{"formula": "SrCI", "sg": "C2/m, #12", "xc": "hybrid DFT (HSE06)", "computed band gap [eV]": 3.7}
{"formula": "C2H2BClF3N", "sg": "P-1", "xc": "hybrid DFT (HSE06)", "computed band gap [eV]": 6.3}
{"formula": "Na3MnRh2Se6", "sg": "C2/m", "xc": "hybrid DFT (HSE06)", "computed band gap [eV]": 0.1}
{"formula": "SrGa2P2", "sg": "P2/m, #10", "xc": "hybrid DFT (HSE06)", "computed band gap [eV]": 1.0}
{"formula": "PdAuS2", "sg": "R-3m", "xc": "hybrid DFT (HSE06)", "computed band gap [eV]": 0.0}
{"formula": "Ba2GaGeAs", "sg": "P2_1/m, #11", "xc": "hybrid DFT (HSE06)", "computed band gap [eV]": 0.3}
{"formula": "ThHf2N4", "sg": "Cmcm, #63", "xc": "DFT (r2SCAN)", "computed band gap [eV]": 0.0}
{"formula": "C20H18O", "sg": "P-1, #2", "xc": "hybrid DFT (HSE06)", "computed band gap [eV]": 3.3}
{"formula": "MnRhS4", "sg": "P2_1/c, #14", "xc": "hybrid DFT (HSE06)", "computed band gap [eV]": 0.7}
{"formula": "SrGdAgS3", "sg": "C2/m", "xc": "hybrid DFT (HSE06)", "computed band gap [eV]": 1.8}
{"formula": "K4HfS4", "sg": "P-1, #2", "xc": "r²SCAN+rVV10", "computed band gap [eV]": 3.5}
{"formula": "ordered Cs0.5RbLi0.5O", "sg": "Pnnm, #58", "xc": "hybrid DFT (HSE06)", "computed band gap [eV]": 3.0}
{"formula": "Rb4CrSe4", "sg": "P4_2/nmc, #137", "xc": "hybrid DFT (HSE06)", "computed band gap [eV]": 1.9}
{"formula": "Sc2CuB6", "sg": "Pbam, #55", "xc": "DFT (r2SCAN)", "computed band gap [eV]": 0.0}
{"formula": "InTi2Cl8", "sg": "C2/m", "xc": "r²SCAN+U+rVV10", "computed band gap [eV]": 0.2}
{"formula": "V7Ge", "sg": "I4/mmm", "xc": "DFT (r2SCAN)", "computed band gap [eV]": 0.0}